At the hybrid DFT (HSE06) level, Re on Hf's site in monoclinic HfO2 (P21/c) (net spin 1 μB at charge +2 and 2 μB at charge +1) (remark: such values missed their lab check) shows a FWHM at 0 K of the luminescence from electron capture by a centre of charge +2 of 0.54 eV.
At the DD-r²SCAN level, a Pd substitutional on Si (Pd_Si) in alpha-quartz SiO2 (P3_221) (total spin moment of 2 μB in the 0 charge state and 1 μB in the -1 charge state, with a metastable structure in the -1 charge state) (remark: the spin is unsure; a lower state was found; such values missed their lab check) shows a FWHM at 0 K of the luminescence from electron capture by a centre of charge 0 of 0.58 eV and a 0 K emission peak width (FWHM) for capture of a VBM hole by the -1 charge state of 0.58 eV.
At the DFT (r2SCAN) level, the Ir interstitial (Ir_i) in c-Si (M_tot = 1 μ_B at q = 0, M_tot = 0 μ_B at q = -1) (remark: such values missed their lab check) shows a FWHM at 0 K of the luminescence from electron capture by a centre of charge 0 of 0.09 eV.
At the DD-r²SCAN level, a Cr substitutional on Si (Cr_Si) in 4H-SiC (at a cubic (k) Si lattice site, total spin moment 3 μB in the -1 charge state and 4 μB in the -2 charge state) (remark: such values missed their lab check) shows a 0 K emission peak width (FWHM) for capture of a VBM hole by the -2 charge state of 0.39 eV.
At the HISS level, Sr on Ga's site in wurtzite GaN (P63mc) (net spin 1 μB at charge 0 and 0 μB at charge -1) (remark: such values missed their lab check) shows a FWHM at 0 K of the luminescence from electron capture by a centre of charge 0 of 0.42 eV.
At the DFT (r2SCAN) level, the Ag interstitial (Ag_i) in beta-Si3N4 (P6_3/m) (M_tot = 0 μ_B at q = +1, M_tot = 1 μ_B at q = 0) (remark: such values missed their lab check) shows a 0 K emission peak width (FWHM) for capture of a VBM hole by the 0 charge state of 0.60 eV.
According to HISS, a Ru substitutional on Zr (Ru_Zr) in monoclinic ZrO2 (M_tot = 2 μ_B at q = 0, M_tot = 1 μ_B at q = -1) (remark: the host also self-traps holes; such values missed their lab check) has a 0 K emission peak width (FWHM) for capture of a VBM hole by the -1 charge state of 0.55 eV.